Calculated properties

cubic Y2O3 (space group #206), Si_Y, in its lowest form at each charge by HSE06 (remark: the supercell may bias an open shell's anisotropy; not checked against measurements) -> lowest of the three principal elastic dipole components, charge +2, Fermi level pinned to the VBM (positive = lattice dilation) -12.4 eV, intermediate principal value of the force dipole tensor (elastic dipole, positive for dilation of the crystal) in the +2 charge state, E_F at the valence band top -7.9 eV, maximum eigenvalue of the elastic dipole tensor P_ij for q = +2 and E_F = E_VBM (positive = expansive) -5.7 eV
Rh, Au_Rh-V_Rh complex, in the lowest form on its migration path by PBEsol (remark: this method missed its lab check) -> lowest eigenvalue of the elastic dipole tensor (positive for lattice expansion) -3.7 eV, intermediate eigenvalue of the elastic dipole tensor (positive for lattice expansion) -2.7 eV, elastic dipole tensor, max. principal value (> 0 for expansion) -2.1 eV
4H-SiC, Cu_Si, in its lowest form at each charge by r2SCAN (remark: not checked against measurements) -> lowest of the three principal elastic dipole components, charge -2, Fermi level pinned to the VBM (positive = lattice dilation) -1.2 eV, intermediate principal value of the force dipole tensor (elastic dipole, positive for dilation of the crystal) in the -2 charge state, E_F at the valence band top 5.5 eV, maximum eigenvalue of the elastic dipole tensor P_ij for q = -2 and E_F = E_VBM (positive = expansive) 14.3 eV
beta-Ga2O3 (space group #12), C_O-C_O complex, in its lowest form at each charge by r2SCAN (remark: the supercell may bias an open shell's anisotropy; not checked against measurements) -> lowest of the three principal elastic dipole components, charge -1, Fermi level pinned to the VBM (positive = lattice dilation) 0.2 eV, intermediate principal value of the force dipole tensor (elastic dipole, positive for dilation of the crystal) in the -1 charge state, E_F at the valence band top 11.9 eV, maximum eigenvalue of the elastic dipole tensor P_ij for q = -1 and E_F = E_VBM (positive = expansive) 13.3 eV
Ir, Re_Ir-V_Ir complex, in the lowest form on its migration path by PBEsol (remark: a rival form or path lies close; this method missed its lab check) -> lowest eigenvalue of the elastic dipole tensor (positive for lattice expansion) -12.1 eV, intermediate eigenvalue of the elastic dipole tensor (positive for lattice expansion) -12.1 eV, elastic dipole tensor, max. principal value (> 0 for expansion) -12.0 eV
MgO, Ga_Mg-V_Mg complex, in the lowest form on its migration path by HSE06 (remark: a rival form or path lies close; not checked against measurements) -> lowest of the three principal elastic dipole components, charge -1, Fermi level pinned to the VBM (positive = lattice dilation) 1.6 eV, intermediate principal value of the force dipole tensor (elastic dipole, positive for dilation of the crystal) in the -1 charge state, E_F at the valence band top 1.6 eV, maximum eigenvalue of the elastic dipole tensor P_ij for q = -1 and E_F = E_VBM (positive = expansive) 2.2 eV
monoclinic InGaZnO4 (space group #10), Li_Zn-Sn_Ga complex, with its cations ordered, in its lowest form at each charge by HSEsol (remark: the pair may not be bound; the supercell may bias an open shell's anisotropy; not checked against measurements) -> lowest of the three principal elastic dipole components, charge +2, Fermi level pinned to the VBM (positive = lattice dilation) 7.1 eV, intermediate principal value of the force dipole tensor (elastic dipole, positive for dilation of the crystal) in the +2 charge state, E_F at the valence band top 10.7 eV, maximum eigenvalue of the elastic dipole tensor P_ij for q = +2 and E_F = E_VBM (positive = expansive) 19.8 eV
wurtzite BeO (space group P63mc), interstitial Cl, in the lowest form on its migration path by r2SCAN (remark: a rival form or path lies close; not checked against measurements) -> lowest of the three principal elastic dipole components, charge -1, Fermi level pinned to the VBM (positive = lattice dilation) 34.0 eV, intermediate principal value of the force dipole tensor (elastic dipole, positive for dilation of the crystal) in the -1 charge state, E_F at the valence band top 36.2 eV, maximum eigenvalue of the elastic dipole tensor P_ij for q = -1 and E_F = E_VBM (positive = expansive) 46.8 eV
InP, N_P-V_In complex, in its lowest form at each charge by DD-r2SCAN -> lowest of the three principal elastic dipole components, charge -3, Fermi level pinned to the VBM (positive = lattice dilation) -16.1 eV, intermediate principal value of the force dipole tensor (elastic dipole, positive for dilation of the crystal) in the -3 charge state, E_F at the valence band top -16.1 eV, maximum eigenvalue of the elastic dipole tensor P_ij for q = -3 and E_F = E_VBM (positive = expansive) -10.7 eV
sinoite (Si2N2O), Zn_i, in the lowest form on its migration path by HSE06 (remark: not checked against measurements) -> P_min (q = 0), lowest principal value of the elastic dipole tensor P_ij (P > 0 for expansion) 8.6 eV, intermediate eigenvalue of the elastic dipole tensor in charge state 0 (positive for lattice expansion) 9.9 eV, largest principal value of the elastic dipole tensor in charge state 0 (positive for lattice expansion) 12.1 eV
ZnO, N_O-V_O complex, in its lowest form at each charge by r2SCAN (remark: not checked against measurements) -> lowest of the three principal elastic dipole components, charge +1, Fermi level pinned to the VBM (positive = lattice dilation) 9.7 eV, intermediate principal value of the force dipole tensor (elastic dipole, positive for dilation of the crystal) in the +1 charge state, E_F at the valence band top 11.8 eV, maximum eigenvalue of the elastic dipole tensor P_ij for q = +1 and E_F = E_VBM (positive = expansive) 12.9 eV
o-HfO2 (space group #29), V_Hf, in its lowest form at each charge by HSE06 (remark: not checked against measurements) -> lowest of the three principal elastic dipole components, charge -2, Fermi level pinned to the VBM (positive = lattice dilation) -1.9 eV, intermediate principal value of the force dipole tensor (elastic dipole, positive for dilation of the crystal) in the -2 charge state, E_F at the valence band top 9.0 eV, maximum eigenvalue of the elastic dipole tensor P_ij for q = -2 and E_F = E_VBM (positive = expansive) 18.5 eV
GaN, In_Ga, in its lowest form at each charge by r2SCAN (remark: not checked against measurements) -> P_min (q = 0), lowest principal value of the elastic dipole tensor P_ij (P > 0 for expansion) 8.9 eV, intermediate eigenvalue of the elastic dipole tensor in charge state 0 (positive for lattice expansion) 9.3 eV, largest principal value of the elastic dipole tensor in charge state 0 (positive for lattice expansion) 9.3 eV
alpha-Al2O3, V_O-V_O complex, in its lowest form at each charge by DD-r2SCAN (remark: not checked against measurements) -> P_min (q = 0), lowest principal value of the elastic dipole tensor P_ij (P > 0 for expansion) -6.9 eV, intermediate eigenvalue of the elastic dipole tensor in charge state 0 (positive for lattice expansion) -2.6 eV, largest principal value of the elastic dipole tensor in charge state 0 (positive for lattice expansion) -0.8 eV
AlAs, V_Al, in its lowest form at each charge by DD-r2SCAN (remark: the same atoms are lower as another defect; the spin is unsure; not checked against measurements) -> lowest of the three principal elastic dipole components, charge +1, Fermi level pinned to the VBM (positive = lattice dilation) 1.2 eV, intermediate principal value of the force dipole tensor (elastic dipole, positive for dilation of the crystal) in the +1 charge state, E_F at the valence band top 3.0 eV, maximum eigenvalue of the elastic dipole tensor P_ij for q = +1 and E_F = E_VBM (positive = expansive) 3.0 eV
monoclinic ZrO2, Os_Zr, in its lowest form at each charge by r2SCAN (remark: the supercell may bias an open shell's anisotropy; not checked against measurements) -> lowest of the three principal elastic dipole components, charge +1, Fermi level pinned to the VBM (positive = lattice dilation) -11.7 eV, intermediate principal value of the force dipole tensor (elastic dipole, positive for dilation of the crystal) in the +1 charge state, E_F at the valence band top -1.8 eV, maximum eigenvalue of the elastic dipole tensor P_ij for q = +1 and E_F = E_VBM (positive = expansive) 4.6 eV
diamond cubic Si (space group Fd-3m), In on Si's site next to N on Si's site, in its lowest form at each charge by r2SCAN -> P_min (q = 0), lowest principal value of the elastic dipole tensor P_ij (P > 0 for expansion) -9.2 eV, intermediate eigenvalue of the elastic dipole tensor in charge state 0 (positive for lattice expansion) -9.2 eV, largest principal value of the elastic dipole tensor in charge state 0 (positive for lattice expansion) -6.2 eV
c-In2O3, C_O-V_O complex, in its lowest form at each charge by HSE06 (remark: not checked against measurements) -> P_min (q = 0), lowest principal value of the elastic dipole tensor P_ij (P > 0 for expansion) 6.2 eV, intermediate eigenvalue of the elastic dipole tensor in charge state 0 (positive for lattice expansion) 10.3 eV, largest principal value of the elastic dipole tensor in charge state 0 (positive for lattice expansion) 12.1 eV
rutile SnO2 (space group #136), Y_Sn, in its lowest form at each charge by DD-r2SCAN (remark: the supercell may bias an open shell's anisotropy; not checked against measurements) -> lowest of the three principal elastic dipole components, charge +1, Fermi level pinned to the VBM (positive = lattice dilation) 7.1 eV, intermediate principal value of the force dipole tensor (elastic dipole, positive for dilation of the crystal) in the +1 charge state, E_F at the valence band top 20.2 eV, maximum eigenvalue of the elastic dipole tensor P_ij for q = +1 and E_F = E_VBM (positive = expansive) 22.9 eV
hexagonal La2O3 (space group P-3m1), Sc on La's site, in its lowest form at each charge by r2SCAN (remark: the supercell may bias an open shell's anisotropy; unreliable, as a carrier is only weakly bound; not checked against measurements) -> lowest of the three principal elastic dipole components, charge -1, Fermi level pinned to the VBM (positive = lattice dilation) -4.1 eV, intermediate principal value of the force dipole tensor (elastic dipole, positive for dilation of the crystal) in the -1 charge state, E_F at the valence band top -2.9 eV, maximum eigenvalue of the elastic dipole tensor P_ij for q = -1 and E_F = E_VBM (positive = expansive) -2.4 eV
GaP, V_Ga-V_P complex, in its lowest form at each charge by HSE06 (remark: not checked against measurements) -> lowest of the three principal elastic dipole components, charge +1, Fermi level pinned to the VBM (positive = lattice dilation) 0.3 eV, intermediate principal value of the force dipole tensor (elastic dipole, positive for dilation of the crystal) in the +1 charge state, E_F at the valence band top 2.0 eV, maximum eigenvalue of the elastic dipole tensor P_ij for q = +1 and E_F = E_VBM (positive = expansive) 6.0 eV
AlN, Y_Al-V_Al complex, in its lowest form at each charge by HSE06 (remark: not checked against measurements) -> lowest of the three principal elastic dipole components, charge -1, Fermi level pinned to the VBM (positive = lattice dilation) 1.8 eV, intermediate principal value of the force dipole tensor (elastic dipole, positive for dilation of the crystal) in the -1 charge state, E_F at the valence band top 27.9 eV, maximum eigenvalue of the elastic dipole tensor P_ij for q = -1 and E_F = E_VBM (positive = expansive) 31.8 eV
theta-TaN (space group #187), Ru_Ta by PBEsol (remark: not checked against measurements) -> lowest eigenvalue of the elastic dipole tensor (positive for lattice expansion) -7.2 eV, intermediate eigenvalue of the elastic dipole tensor (positive for lattice expansion) -2.6 eV, elastic dipole tensor, max. principal value (> 0 for expansion) 4.7 eV
beta-Si3N4, P_Si-V_N complex, in its lowest form at each charge by HSE06 (remark: not checked against measurements) -> lowest of the three principal elastic dipole components, charge +2, Fermi level pinned to the VBM (positive = lattice dilation) -13.9 eV, intermediate principal value of the force dipole tensor (elastic dipole, positive for dilation of the crystal) in the +2 charge state, E_F at the valence band top -4.7 eV, maximum eigenvalue of the elastic dipole tensor P_ij for q = +2 and E_F = E_VBM (positive = expansive) 8.3 eV